DFT results

r2SCAN run on hexagonal N2Sc3Zn (#194) (remark: with most of the surface rearranged) finished: elongation ratio of the Wulff shape = 1.25, flatness of the crystal's equilibrium form = 1, mean surface energy of the equilibrium morphology = 1.34 J m⁻², formation energy of a 5 nm nanoparticle = -1.334 eV/atom, sphericity of the Wulff shape = 0.90
r2SCAN run on TiV2O7 (C2/m) finished: theoretical electronic band gap = 1.77 eV
HSE06 run on monoclinic S2Sc (#12) finished: theoretical direct band gap = 2.38 eV
r2SCAN run on CsAg2Te2 (I4/mmm), slab: large finished: r2SCAN Ead(COOH) = -0.58 eV
r2SCAN run on hexagonal CGe3La5 (#193), (21-32) surface plane finished: E_surf = 0.84 J m⁻²
r2SCAN run on orthorhombic Ni2Pt (#71) finished: largest local moment = 0.90 μB, net magnetization = 0.64 T, absolute value of the spin polarization at EF = 74 %, energy of the lowest non-ferromagnetic order relative to the ferromagnetic state = 69 meV per magnetic atom
a fit to the RPA's screening (on r²SCAN's bands) run on Hg5Cd5Te2S8 (P21) finished: screening wavenumber = 1.18 Å⁻¹
r²SCAN+U run on MgNi2O4 (Pmma) finished: cell volume per atom = 10.0 Å³/atom
r2SCAN run on orthorhombic NiY3 (#62) finished: enthalpy of formation = -0.21 eV/atom
r2SCAN run on tetragonal AlLi2Pd (#131) finished: bulk elastic modulus = 74 GPa
r2SCAN run on Sc5O7 (C2/m) finished: crystallographic density Dx = 4.27 g/cm³, decomposition energy ΔEd (compound minus competing phases) = 57 meV/atom, atomisation energy per atom = 7.03 eV/atom, electronic density of states at the Fermi level N(EF) = 0.12 per eV per atom
r2SCAN run on tetragonal Al4Au2Rh3 (#139) finished: total magnetic moment per atom = 0.00 μ_B/atom